{"formula": "amorphous Zr2Al2O7", "case": "one Kr atom", "xc": "transition-state theory on r2SCAN+rVV10", "remark": "not checked against measurements; a learned potential made the glass; uncertain by an order of magnitude or more; a real film may be far more permeable; in some cells the gas only turns or shifts at the saddle, or a lower path may be missing, or what the saddle joins is unconfirmed, or the barrier is only a lower bound for its path", "log10 P (P in mol m⁻¹ s⁻¹ Pa⁻¹, dilute gas, 25 °C, median of 5 cells)": -121.1, "log10 P (P in mol m⁻¹ s⁻¹ Pa⁻¹, dilute gas, 200 °C, median of 5 cells)": -81.7, "log10 P (P in mol m⁻¹ s⁻¹ Pa⁻¹, dilute gas, 400 °C, median of 5 cells)": -61.8}
{"formula": "vitreous SnO2", "case": "one Kr atom, bottleneck of one cell, d(center–nearest atom) = 1.55 Å in the unperturbed host, guest–host d_min = 2.51 Å for Kr···O", "xc": "transition-state theory on r2SCAN+rVV10", "remark": "not checked against measurements; a learned potential made the glass; bonds of the glass change; what the saddle joins is unconfirmed; one of the path's saddles is unconfirmed, so the barrier may be too low; a lower path may be missing; the top is approximate, as no saddle converged; uncertain by an order of magnitude or more; a real film may be far more permeable", "base-10 logarithm of the gas permeability of that cell in mol/(m·s·Pa) at 25 °C in the dilute limit": -126.7, "base-10 logarithm of the gas permeability of that cell in mol/(m·s·Pa) at 200 °C in the dilute limit": -85.3, "base-10 logarithm of the gas permeability of that cell in mol/(m·s·Pa) at 400 °C in the dilute limit": -64.3}
{"formula": "amorphous Ga2O3", "case": "one N2 molecule", "xc": "transition-state theory on PBE0-D3(BJ) on r2SCAN+rVV10 geometries", "remark": "not checked against measurements; a learned potential made the glass; for the intact gas, which may also react with the glass; uncertain by an order of magnitude or more; a real film may be far more permeable; in some cells one of the path's saddles is unconfirmed, so the barrier may be too low, or a lower path may be missing, or the barrier is only a lower bound for its path", "log10 P (P in mol m⁻¹ s⁻¹ Pa⁻¹, dilute gas, 25 °C, median of 5 cells)": -92.0, "log10 P (P in mol m⁻¹ s⁻¹ Pa⁻¹, dilute gas, 200 °C, median of 5 cells)": -63.8, "log10 P (P in mol m⁻¹ s⁻¹ Pa⁻¹, dilute gas, 400 °C, median of 5 cells)": -49.4}
{"formula": "silicon-rich hydrogenated amorphous silicon nitride (SiN:H) with 13% H (modelled as Si52N56H16)", "case": "one He atom", "xc": "transition-state theory on r2SCAN+rVV10", "remark": "not checked against measurements; the glass is a bond-switching model; uncertain by an order of magnitude or more; a real film may be far more permeable", "log10 P (P in mol m⁻¹ s⁻¹ Pa⁻¹, dilute gas, 25 °C, median of 5 cells)": -35.9, "log10 P (P in mol m⁻¹ s⁻¹ Pa⁻¹, dilute gas, 200 °C, median of 5 cells)": -27.6, "log10 P (P in mol m⁻¹ s⁻¹ Pa⁻¹, dilute gas, 400 °C, median of 5 cells)": -23.4}
{"formula": "vitreous TiO2", "case": "one triplet O2 molecule", "xc": "transition-state theory on rev-vdW-DF2 on r2SCAN+rVV10 geometries", "remark": "not checked against measurements; a learned potential made the glass; the search can miss sites where the gas takes an electron or reacts; uncertain by an order of magnitude or more; a real film may be far more permeable; in some cells what the saddle joins is unconfirmed, or the gas is partly an ion, which semilocal DFT favours, or some of the gas's spin passes to the glass, or the barrier is only a lower bound for its path, or a lower path may be missing, or the top is approximate, as no saddle converged", "log10 P (P in mol m⁻¹ s⁻¹ Pa⁻¹, dilute gas, 25 °C, median of 5 cells)": -69.6, "log10 P (P in mol m⁻¹ s⁻¹ Pa⁻¹, dilute gas, 200 °C, median of 5 cells)": -49.6, "log10 P (P in mol m⁻¹ s⁻¹ Pa⁻¹, dilute gas, 400 °C, median of 5 cells)": -39.5}
{"formula": "vitreous MgSiO3", "case": "one H2O molecule, at one cell's bottleneck, in a ring of 1 Mg, 4 Si and 5 O atoms, centred 1.8 Å from the nearest atom of the undisturbed glass, closest contact H to O 1.57 Å", "xc": "transition-state theory on r2SCAN+rVV10", "remark": "not checked against measurements; a learned potential made the glass; bonds of the glass change; may hold only below about 10^-10 Pa; for the intact gas, which may also react with the glass; a lower path may be missing; uncertain by an order of magnitude or more; a real film may be far more permeable", "base-10 logarithm of the gas permeability of that cell in mol/(m·s·Pa) at 25 °C in the dilute limit": -42.9}
{"formula": "vitreous Hf2Si2O5N2", "case": "one N2 molecule, at one cell's bottleneck, in a ring of 2 Hf, 4 Si, 2 N and 4 O atoms, centred 1.79 Å from the nearest atom of the undisturbed glass, closest contact N to O 2.28 Å", "xc": "transition-state theory on r2SCAN+rVV10", "remark": "not checked against measurements; a learned potential made the glass; for the intact gas, which may also react with the glass; uncertain by an order of magnitude or more; a real film may be far more permeable", "base-10 logarithm of the gas permeability of that cell in mol/(m·s·Pa) at 25 °C in the dilute limit": -61.6, "base-10 logarithm of the gas permeability of that cell in mol/(m·s·Pa) at 200 °C in the dilute limit": -44.7, "base-10 logarithm of the gas permeability of that cell in mol/(m·s·Pa) at 400 °C in the dilute limit": -36.1, "base-10 logarithm of the gas permeability of that cell in mol/(m·s·Pa) at 900 °C in the dilute limit": -27.2}
{"formula": "vitreous Y2Si2O7", "case": "one H2O molecule, at one cell's bottleneck, in a ring of 3 Y, 3 Si and 6 O atoms, centred 1.67 Å from the nearest atom of the undisturbed glass, closest contact H to O 1.72 Å", "xc": "transition-state theory on r2SCAN+rVV10", "remark": "not checked against measurements; a learned potential made the glass; may hold only below about 10^-6 Pa; for the intact gas, which may also react with the glass; a lower path may be missing; uncertain by an order of magnitude or more; a real film may be far more permeable", "base-10 logarithm of the gas permeability of that cell in mol/(m·s·Pa) at 25 °C in the dilute limit": -38.4}
{"formula": "vitreous CaMgSi2O6", "case": "one triplet O2 molecule, at one cell's bottleneck, in a ring of 1 Ca, 5 Si and 6 O atoms, centred 1.24 Å from the nearest atom of the undisturbed glass, closest contact O to Ca 2.34 Å", "xc": "transition-state theory on r2SCAN+rVV10", "remark": "not checked against measurements; a learned potential made the glass; bonds of the glass change; the search can miss sites where the gas takes an electron or reacts; a lower path may be missing; uncertain by an order of magnitude or more; a real film may be far more permeable", "base-10 logarithm of the gas permeability of that cell in mol/(m·s·Pa) at 25 °C in the dilute limit": -55.8, "base-10 logarithm of the gas permeability of that cell in mol/(m·s·Pa) at 200 °C in the dilute limit": -41.0, "base-10 logarithm of the gas permeability of that cell in mol/(m·s·Pa) at 400 °C in the dilute limit": -33.5, "base-10 logarithm of the gas permeability of that cell in mol/(m·s·Pa) at 900 °C in the dilute limit": -25.8}
{"formula": "vitreous TiSi2O6", "case": "one NH3 molecule", "xc": "transition-state theory on r2SCAN on r2SCAN+rVV10 geometries", "remark": "not checked against measurements; a learned potential made the glass; uncertain by an order of magnitude or more; a real film may be far more permeable; in some cells one of the path's saddles is unconfirmed, so the barrier may be too low, or a lower path may be missing, or counted from a lower form of the glass", "log10 P (P in mol m⁻¹ s⁻¹ Pa⁻¹, dilute gas, 200 °C, median of 5 cells)": -23.1, "log10 P (P in mol m⁻¹ s⁻¹ Pa⁻¹, dilute gas, 400 °C, median of 5 cells)": -20.9, "log10 P (P in mol m⁻¹ s⁻¹ Pa⁻¹, dilute gas, 900 °C, median of 5 cells)": -18.6}
{"formula": "vitreous Nb2O5", "case": "one N2 molecule", "xc": "transition-state theory on r2SCAN+rVV10", "remark": "not checked against measurements; a learned potential made the glass; uncertain by an order of magnitude or more; a real film may be far more permeable; in some cells a lower path may be missing", "log10 P (P in mol m⁻¹ s⁻¹ Pa⁻¹, dilute gas, 25 °C, median of 5 cells)": -49.8, "log10 P (P in mol m⁻¹ s⁻¹ Pa⁻¹, dilute gas, 200 °C, median of 5 cells)": -37.1, "log10 P (P in mol m⁻¹ s⁻¹ Pa⁻¹, dilute gas, 400 °C, median of 5 cells)": -30.7}
{"formula": "vitreous Na2Si2O5", "case": "one H2O molecule", "xc": "transition-state theory on PBE0-D3(BJ) on r2SCAN+rVV10 geometries", "remark": "not checked against measurements; a learned potential made the glass; for the intact gas, which may also react with the glass; uncertain by an order of magnitude or more; a real film may be far more permeable; in some cells one of the path's saddles is unconfirmed, so the barrier may be too low, or a lower path may be missing", "log10 P (P in mol m⁻¹ s⁻¹ Pa⁻¹, dilute gas, 200 °C, median of 5 cells)": -19.3, "log10 P (P in mol m⁻¹ s⁻¹ Pa⁻¹, dilute gas, 400 °C, median of 5 cells)": -18.3}
{"formula": "normal-density amorphous SiO2 generated by bond switching", "case": "one HF molecule, at one cell's bottleneck, in a ring of 8 Si and 8 O atoms, centred 2.02 Å from the nearest atom of the undisturbed glass, closest contact H to O 1.50 Å", "xc": "transition-state theory on r2SCAN+rVV10", "remark": "not checked against measurements; the glass is a bond-switching model; may hold only below about 10^3 Pa; uncertain by an order of magnitude or more; a real film may be far more permeable", "base-10 logarithm of the gas permeability of that cell in mol/(m·s·Pa) at 25 °C in the dilute limit": -19.7}
{"formula": "vitreous LaAlO3", "case": "one N2 molecule", "xc": "transition-state theory on r2SCAN on r2SCAN+rVV10 geometries", "remark": "not checked against measurements; a learned potential made the glass; uncertain by an order of magnitude or more; a real film may be far more permeable; in some cells a lower path may be missing, or the gas only turns or shifts at the saddle, or one of the path's saddles is unconfirmed, so the barrier may be too low, or what the saddle joins is unconfirmed, or the barrier is only a lower bound for its path, or the top is approximate, as no saddle converged", "log10 P (P in mol m⁻¹ s⁻¹ Pa⁻¹, dilute gas, 25 °C, median of 5 cells)": -70.6, "log10 P (P in mol m⁻¹ s⁻¹ Pa⁻¹, dilute gas, 200 °C, median of 5 cells)": -50.1, "log10 P (P in mol m⁻¹ s⁻¹ Pa⁻¹, dilute gas, 400 °C, median of 5 cells)": -39.6}